First-principles data

dielectric-dependent r²SCAN hybrid on r²SCAN geometries predicts that oxygen on the sulfur sublattice at the S-core 30° Shockley partial dislocation in ZnS (space group F-43m, #216) (Burgers vector 1/6⟨112⟩, line along ⟨110⟩, glide plane (111), core structure: glide set, unreconstructed, one defect per 15.2 Å of line) (remark: the same calculation in r2SCAN missed its lab check in Si) has a dislocation binding energy of the defect with charge 0, positive if attractive of 0.75 eV.
HSE06 predicts that a N substitutional on O neighboring a Na interstitial in alpha-quartz SiO2 (minimum-energy configuration at every charge state) (remark: not checked against measurements) has an algebraically smallest eigenvalue of Pij, the elastic dipole tensor, in the 0 charge state (positive if the crystal expands) of 0.6 eV, an intermediate eigenvalue of the elastic dipole tensor in charge state 0 (positive for lattice expansion) of 2.6 eV and an elastic dipole tensor, max. principal value (q = 0, > 0 for expansion) of 9.5 eV.